DFT results

trirutile Ta2VO6, P(O) center (site 2 of 2), site fraction 1/24 / GGA-PBEsol (remark: not the ground state) / M_tot per cell: 11 μB / maximum site-projected spin moment: 1.903 μB
Cd3ZnS2Se2 (Cmm2), Sb substituting for Se, 1 in 8 / AM05 (remark: doubtful: the moment doesn't fit the electron count, so bands are partly filled on this k-mesh) / M_tot per cell: 0.853 μB / maximum site-projected spin moment: 0.187 μB
CdPo (F-43m), neutral Cd-on-Po antisite, 32-atom cell / r²SCAN (remark: doubtful: the moment doesn't fit the electron count, so bands are partly filled on this k-mesh) / M_tot per cell: 0.593 μB / maximum site-projected spin moment: 0.061 μB
orthorhombic chromium sulfide chloride (Pmmn), S(i)^{0} center, 24 atoms per supercell / r²SCAN+rVV10 / M_tot per cell: 24 μB / maximum site-projected spin moment: 2.875 μB
rhombohedral Ag1 F6 Na1 (R-3), Mg(Na) center, site fraction 1/4 / OFR2 / M_tot per cell: 1 μB / maximum site-projected spin moment: 0.128 μB
triclinic copper(II) tungstate, Sc(W) center, site fraction 1/4 / AM05 (remark: not the ground state; doubtful: the moment doesn't fit the electron count, so bands are partly filled on this k-mesh) / M_tot per cell: 1.831 μB / maximum site-projected spin moment: 0.698 μB
6H-zinc(II) sulfide, Sb(Zn) center (site 2 of 3), site fraction 1/18 / r²SCAN / M_tot per cell: 1 μB / maximum site-projected spin moment: 0.352 μB
tetragonal Al4 As1 P3 (I-42m), Ti(Al) center, site fraction 1/16 / r²SCAN / M_tot per cell: 0.998 μB / maximum site-projected spin moment: 0.808 μB
monoclinic Ge1 I2 Se1 Sr4 (P2/m), V(I)^{0} center (site 2 of 2), 32 atoms per supercell / LDA (remark: doubtful: the moment doesn't fit the electron count, so bands are partly filled on this k-mesh) / M_tot per cell: 0.836 μB / maximum site-projected spin moment: 0.014 μB
FrAsSe3 (P21), neutral Fr vacancy, 30-atom cell / DD-RSH-CAM (remark: doubtful) / M_tot per cell: 0.000 μB / maximum site-projected spin moment: 0.001 μB
pyrite-type lead(IV) oxide (Pa-3), Cr(Pb) center, site fraction 1/8 / HSE (remark: doubtful) / M_tot per cell: 1.999 μB
rhombohedral Gd4 O9 Sr3 (R3), V(Gd)^{0} center (site 2 of 4), 32 atoms per supercell / GGA-PBEsol / M_tot per cell: 46 μB / maximum site-projected spin moment: 6.844 μB
orthorhombic potassium bisulfide (Cmcm), P(S) center, site fraction 1/8 / SCAN / M_tot per cell: 1 μB / maximum site-projected spin moment: 0.359 μB
orthorhombic Br3 F1 Pd1 Tl2 (Amm2), S(Br) center (site 1 of 2), site fraction 1/12 / r²SCAN+rVV10 / M_tot per cell: 0.926 μB / maximum site-projected spin moment: 0.347 μB
tetragonal Al3 As2 Ga1 P2 (P-4m2), Al(As)^{0} center, 32 atoms per supercell / HSE (remark: doubtful) / M_tot per cell: 0.000 μB
tetragonal BaO2 (I4/mmm), B substituting for O, 1 in 16 / TM (remark: doubtful: the moment doesn't fit the electron count, so bands are partly filled on this k-mesh) / M_tot per cell: 0.779 μB / maximum site-projected spin moment: 0.143 μB
UOTe (P4/nmm), Cl substituting for O, 1 in 8 / rVV10+U / M_tot per cell: 17.25 μB / maximum site-projected spin moment: 1.885 μB
CuBS2 (I-42d), Mn substituting for B, 1 in 8 / r²SCAN+rVV10 / M_tot per cell: 4 μB / maximum site-projected spin moment: 3.827 μB
trigonal S1 Sb3 Te2 (P-3m1), B(i)^{0} center, 48 atoms per supercell / optB86b-vdW (remark: doubtful) / M_tot per cell: 0.000 μB / maximum site-projected spin moment: 0.000 μB
trigonal Hf2 O9 Pb3 Ti1 (P3m1), Sb(Hf) center (site 1 of 2), site fraction 1/4 / LDA+U / M_tot per cell: 1 μB / maximum site-projected spin moment: 0.241 μB
orthorhombic Au1 Co1 Na2 O4 (Amm2), V(Co)^{0} center, 32 atoms per supercell / r²SCAN+rVV10 (remark: not the ground state) / M_tot per cell: 9 μB / maximum site-projected spin moment: 1.926 μB
tetragonal tantalum mononitride (I41md), V(N)^{0} center, 36 atoms per supercell / mBEEF (remark: doubtful: the moment doesn't fit the electron count, so bands are partly filled on this k-mesh) / M_tot per cell: 0.630 μB / maximum site-projected spin moment: 0.075 μB
CuBC4N4 (P-43m), Ga substituting for N, 1 in 16 / PBEsol+SOC / M_tot per cell: 2 μB / maximum site-projected spin moment: 0.767 μB / maximum absolute m_orb over all atomic sites: 0.002 μB
trigonal Ba3 In1 O9 Ti2 (P-3m1), Ti(i)^{0} center, 30 atoms per supercell / HSE / M_tot per cell: 0.000 μB / maximum site-projected spin moment: 0.000 μB